{"formula": "otherwise hydrogen-covered silicon (001)-(2×1) surface", "case": "reaction SnH4(g) → SnH3* + H* (dissociative adsorption; SnH3 goes to the Ge atom and H to the Si atom) at the two atoms of one dimer (bare Si and bare Ge), 2.36 nm² surface cell", "xc": "r2SCAN+rVV10", "remark": "not checked against measurements", "adsorption energy of the reactant before it reacts (negative values mean binding) [eV]": -0.65, "reaction energy relative to the separated reactants [eV]": -2.50}
{"formula": "Si(001)-2×1 with H background coverage around the reaction site and one Ga atom just beneath that site", "case": "reaction Ge2H6(g) → GeH3* + GeH3* (dissociative adsorption) at the two atoms of one dimer (bare Si and bare Si), 2.36 nm² surface cell", "xc": "rev-vdW-DF2//r2SCAN+rVV10", "remark": "not checked against measurements", "adsorption energy of the reactant before it reacts (negative values mean binding) [eV]": -0.41, "energy of reaction from isolated reactants to product, at the best site identified [eV]": -1.88}
{"formula": "Si(100)-(2×1) passivated with one F per dimer atom (two per dimer)", "case": "etch step (*Ge)2SiF2 + F2(g) → (*Ge)SiF3 + *GeF (F2 breaking the Si-Ge back bond; once the site has reacted with 1 F2; Ge in place of two of the site's Si neighbours), 1.18 nm² surface cell", "xc": "RPBE//r2SCAN+rVV10", "remark": "not checked against measurements", "ΔE_ads before reaction (negative if bound) [eV]": 0.17, "reaction energy from the separated reactants to the product [eV]": -6.16}
{"formula": "otherwise H-covered Si0.75Ge0.25(001)-2×1, strained to the lattice of Si (−1.0%)", "case": "reaction B2H6(g) → BH3* + BH3(g) (dissociative adsorption) at the two atoms of one dimer (bare Ge and bare Ge), 2.36 nm² cell", "xc": "HSE06-D3(BJ)//r2SCAN+rVV10", "remark": "not checked against measurements; one random arrangement of the alloy", "adsorption energy of the reactant before it reacts (negative values mean binding) [eV]": -0.37, "reaction energy from separated reactants to separated products [eV]": 0.55}
{"formula": "hydroxylated monoclinic HfO2(-111), with 2.3 terminal OH and 2.3 bridging OH per nm²", "case": "reaction O-H* + AlMe2Cl → O-AlMeCl* + CH4 (first ligand exchange), 1.31 nm² cell", "xc": "RPBE//r2SCAN+rVV10", "remark": "not checked against measurements", "ΔE_ads of the pre-reaction complex (negative when bound) [eV]": -0.77, "reaction energy from separated reactants to separated products [eV]": -2.25, "ΔE_rxn (separated reactants → separated products, best site found) [eV]": -2.73, "ΔE_rxn from separated reactants to products still adsorbed on the surface [eV]": -2.17, "desorption energy of the gas-phase product [eV]": -0.08}
{"formula": "hydroxylated (0001) surface of α-quartz SiO2 with 9.7 geminal Si-OH groups per nm²", "case": "etch step (*O)2SiF2 + CF2(g) → (*O)SiF2-CF2-*O (CF2 inserting into the Si-O back bond), 1.44 nm² surface cell", "xc": "HSE06-D3(BJ)//r2SCAN+rVV10 with a CCSD(T) cluster correction", "remark": "not checked against measurements", "ΔE_ads prior to reaction (< 0 when bound) [eV]": -0.44, "reaction energy from separated reactants to product [eV]": 0.04}
{"formula": "α-Al2O3(0001), hydroxylated, 15.3 bridging OH groups/nm²", "case": "reaction O-H* + AlH3(NEtMe2) → O-AlH2(NEtMe2)* + H2 (first ligand exchange), 1.37 nm² surface cell", "xc": "RPBE//r2SCAN+rVV10", "remark": "not checked against measurements", "adsorption energy of the reactant before it reacts (negative values mean binding) [eV]": -0.20, "reaction energy from separated reactants to separated products [eV]": -0.19, "reaction energy ΔE, separated reactants → separated products, at the most favorable site found [eV]": -0.57, "reaction energy to the adsorbed product state, referenced to the separated reactants, before desorption [eV]": -0.15, "desorption energy of the gaseous product [eV]": -0.04}
{"formula": "amorphous Si3N4 surface bearing 4.3 fluorine atoms and 4.3 NH groups per square nanometer", "case": "etch step (*N)3SiF + HCl(g) → (*N)2SiClF + *NH (HCl breaking the Si-N back bond), fourfold-coordinated Si, initially 1.58 Å from F and 1.73/1.77/1.80 Å from its N neighbors, 1.77 Å bond dissociates, 1.16 nm² simulation cell", "xc": "rev-vdW-DF2//r2SCAN+rVV10", "remark": "not checked against measurements; one patch of a glass that a learned potential made; one site of one small amorphous model; the surface is metastable, as it has a lower form", "ΔE_ads prior to reaction (< 0 when bound) [eV]": -0.39, "ΔEr for the best of the sites examined (separated reactants to product) [eV]": -1.29}
{"formula": "Ge(100)-(2×1), with one H on each dimer atom", "case": "etch step (*Ge)2(*GeH)GeH + H2(g) → (*Ge)2GeH2 + *GeH2 (H2 breaking the Ge-Ge dimer bond), 1.28 nm² cell", "xc": "HSE06-D3(BJ)//r2SCAN+rVV10 with a ωB97M-V cluster correction", "remark": "not checked against measurements", "ΔE_ads prior to reaction (< 0 when bound) [eV]": -0.03, "reaction energy from separated reactants to product [eV]": -0.09}
{"formula": "clean In2O3(111), bixbyite (D5_3) structure", "case": "ligand transfer O* + BBr3 → O-BBr2* + Br*, which hands Br to a top In atom (originally bonded to 5 O), 1.78 nm² surface cell", "xc": "r2SCAN+rVV10", "remark": "not checked against measurements", "ΔE_ads before reaction (negative if bound) [eV]": -2.90}
{"formula": "clean Si(001)-2×1 having a lone phosphorus atom in the subsurface position just under the site", "case": "reaction AsH3(g) → AsH2* + H* (dissociative adsorption) at the two atoms of one dimer (bare Si and bare Si), 2.36 nm² surface cell", "xc": "RPBE//r2SCAN+rVV10", "remark": "not checked against measurements; the adsorbed state is at another site", "adsorption energy of the reactant before it reacts (negative values mean binding) [eV]": -0.42}
{"formula": "4H-SiC (0001) surface with the remaining sites H-covered", "case": "reaction C2H2(g) → C2H2* (addition to dangling bonds; one C atom bonds to the bare site) at a bare Si atom, H on an adjacent Si, 0.98 nm² surface cell", "xc": "rev-vdW-DF2//r2SCAN+rVV10", "remark": "not checked against measurements", "adsorption energy of the reactant before it reacts (negative values mean binding) [eV]": -0.15, "reaction energy relative to the separated reactants [eV]": -1.13}